Computed values

Compound & Space group & System & Theory & Result \\
\hline
tetragonal Ti$_4$FeRh & P4/mmm & - & PBEsol & reflectance at 589 nm 64.77 %; refractive index at 589 nm 3.952; extinction coefficient at 589 nm 4.511; refractive index at 193 nm 0.815; extinction coefficient at 193 nm 2.426 \\
orthorhombic Hf$_4$Ge$_3$Sn & Cmm2 & - & r2SCAN & reflectance at 589 nm 48.21 %; refractive index at 589 nm 3.438; extinction coefficient at 589 nm 2.619; refractive index at 193 nm 1.624 \\
hexagonal Hf$_6$PtAl$_2$ & P$\bar{6}$2m & uniaxially strained by -0.8% along [1$\bar{1}$00] & MVS & reflectance at 589 nm 47.81 %; refractive index at 589 nm 3.575; extinction coefficient at 589 nm 2.544; refractive index at 193 nm 1.658; extinction coefficient at 193 nm 1.956 \\
tetragonal Ir$_3$Al & I4/mcm & - & MS-PBEl & reflectance at 589 nm 56.84 %; refractive index at 589 nm 3.955; extinction coefficient at 589 nm 3.479; refractive index at 193 nm 1.697; extinction coefficient at 193 nm 1.939 \\
rhombohedral Ta$_3$W$_5$ & R32 & - & LDA & reflectance at 589 nm 60.51 %; refractive index at 589 nm 3.327; extinction coefficient at 589 nm 3.870; refractive index at 193 nm 1.855; extinction coefficient at 193 nm 2.735 \\
rhombohedral Hf$_2$ZrN$_2$ & R3m & P = 5 GPa & PBEsol & reflectance at 589 nm 55.40 %; refractive index at 589 nm 2.709; extinction coefficient at 589 nm 3.247; refractive index at 193 nm 2.296; extinction coefficient at 193 nm 1.841 \\
tetragonal Cu$_9$ZnGa$_2$ & P4/mmm & - & LDA & reflectance at 589 nm 68.02 %; refractive index at 589 nm 1.291; extinction coefficient at 589 nm 3.301; refractive index at 193 nm 1.203; extinction coefficient at 193 nm 1.849 \\
hexagonal AuZn$_5$ & P$\bar{6}$2m & - & r2SCAN & reflectance at 589 nm 69.73 %; refractive index at 589 nm 3.549; extinction coefficient at 589 nm 5.119; extinction coefficient at 193 nm 1.812 \\